Simulation summary

Task: estimate the r2SCAN result for Sr2Mn3Bi2O2 in No. 139.
Answer: EFG Vzz (Sr) 1.93 ×10²¹ V/m², EFG asymmetry (Sr) 0.15, size of the Sr NMR quadrupolar coupling CQ 14.2 MHz, highest NQR transition frequency for Sr 2.37 MHz, EFG Vzz (Bi) 6.24 ×10²¹ V/m² and EFG asymmetry (Bi) 0.22

Task: estimate the r2SCAN result for NbW4Mo3 in Pmmm.
Answer: EFG Vzz (Nb) -1.47 ×10²¹ V/m², EFG asymmetry (Nb) 0.33, size of the Nb NMR quadrupolar coupling CQ 11.4 MHz and highest NQR transition frequency for Nb 1.88 MHz

Q: What does r²SCAN+U give for Ce2Ge3O9 in P-1?
A: The C11 is 285 GPa, the C12 is 93.5 GPa, the C13 is 108 GPa, the C22 is 204 GPa, the C23 is 117 GPa and the C33 is 246 GPa.

Q: What does r2SCAN give for Zr10Ga6N in No. 162?
A: The 450 nm reflectance is 44 %, the 550 nm reflectance is 48 %, the 633 nm reflectance is 51 % and the 650 nm reflectance is 50 %.